Calculated properties

Crystal	Space group	Method	Result
Ge₂HfSi₃N₈	Pm	GGA-PBEsol	mean bond length at the Si site for 4-fold coordination 1.781 Å; mean bond length at the Hf site for 4-fold coordination 1.996 Å
ordered Ge₁.₅Si₁.₅N₄	C2	GGA-PBEsol	mean bond length at the Si site for 4-fold coordination 1.750 Å
GeSi2N4	Pm	GGA-PBEsol	mean bond length at the Si site for 4-fold coordination 1.747 Å
ZrSiGeO₆	P2	GGA-PBE	mean bond length at the Si site for 4-fold coordination 1.642 Å; mean bond length at the Ge site for 4-fold coordination 1.765 Å
thortveitite (Sc2Si2O7)	C2/m	DFT-LDA	mean bond length at the Si site for 4-fold coordination 1.628 Å
Al8C3Si3	Cm	GGA-PBE	mean bond length at the Si site for 4-fold coordination 2.518 Å
Sc₂TiSiO₇	Cm	GGA-PBEsol	mean bond length at the Si site for 4-fold coordination 1.649 Å; mean bond length at the Ti site for 4-fold coordination 1.823 Å
Ge4SnSiN8	Pm	GGA-PBEsol	mean bond length at the Si site for 4-fold coordination 1.783 Å; mean bond length at the Sn site for 4-fold coordination 1.977 Å
MgZnSiO₄	C2/m	r²SCAN	mean bond length at the Si site for 4-fold coordination 1.648 Å
ordered Si₁.₅Ge₀.₅N₂O	P1	GGA-PBE	mean bond length at the Si site for 4-fold coordination 1.716 Å
Ge3Sn3Si2	Cm	GGA-PBE	mean bond length at the Si site for 4-fold coordination 2.581 Å; mean bond length at the Sn site for 4-fold coordination 2.690 Å
GeSnSiN₄	Pm	GGA-PBEsol	mean bond length at the Si site for 4-fold coordination 1.766 Å; mean bond length at the Sn site for 4-fold coordination 2.017 Å
CdSnSiGeO₇	P1	r²SCAN	mean bond length at the Si site for 4-fold coordination 1.634 Å
ordered Sn₀.₂₅Si₀.₁₂₅Ge₀.₆₂₅	Ima2	GGA-PBE	mean bond length at the Si site for 4-fold coordination 2.516 Å
ordered Si₀.₅Ge₂.₅P₄	Pm	GGA-PBE	mean bond length at the Si site for 4-fold coordination 2.294 Å; mean bond length at the Ge site for 4-fold coordination 2.380 Å
ordered Ge₀.₅Sn₀.₅Si₂N₄	Pm	GGA-PBEsol	mean bond length at the Si site for 4-fold coordination 1.756 Å; mean bond length at the Sn site for 4-fold coordination 1.982 Å
YLaSi₂O₇	C2	GGA-PBEsol	mean bond length at the Si site for 4-fold coordination 1.642 Å
La₂Pt₃AuSn₂Si₂	C2	GGA-PBEsol	mean bond length at the Si site for 4-fold coordination 2.590 Å; mean bond length at the Sn site for 4-fold coordination 2.594 Å
Ge3Si	Cm	r²SCAN	mean bond length at the Si site for 4-fold coordination 2.411 Å
Sn₃Si₂GeO₁₂	P2	r²SCAN	mean bond length at the Si site for 4-fold coordination 1.625 Å; mean bond length at the Ge site for 4-fold coordination 1.740 Å